DFT results

With DFT (r2SCAN), we obtain for Ga$_4$AlAsBi$_4$ [Imm2, no. 44] a mean density of states in a window of roughly ±0.2 eV centred on E$_F$ of 0.043 states/eV per atom.
With hybrid DFT (HSE06), we obtain for uranium nickel carbide (UNiC$_2$) [P4/nmm, no. 129] a mean density of states in a window of roughly ±0.2 eV centred on E$_F$ of 0.266 states/eV per atom, a spin polarization P close to the Fermi level of 19.49 % and a largest atomic spin magnetic moment of 1.457 μ_B.